First-principles data

ordered Mg0.2Zn0.8S0.8Se0.2 [R3m], biaxially strained by -1.2% in the (0001) plane by DFT (PBEsol) → me* 0.17 mₑ